| Formula | Case | Theory | Remark | log10 θeq of the intact molecule at 250 °C, neglecting reactions |
|---|---|---|---|---|
| bare TiN(100) slab | hydridodimethylaluminium adsorbed, 1.16 nm² cell, gas at 10 Pa | transition-state theory on optB88-vdW//r2SCAN+rVV10 | not checked against measurements | 0.0 |